First-principles data

r2SCAN run on rhombohedral CaF2N2Sr3 (R-3m, no. 166) (remark: doubtful: the cell and its end members may not have kept one structure) finished: E_mix (ref. Sr2NF and Ca2NF, both Fd-3m) = 16.44 meV per atom